When a Sb<sub>Ti</sub> center (15-fold site) in D88 Ti<sub>5</sub>Si<sub>3</sub> (substitution level 1/20) is calculated with PBEsol, the substitution energy is 2.44 eV.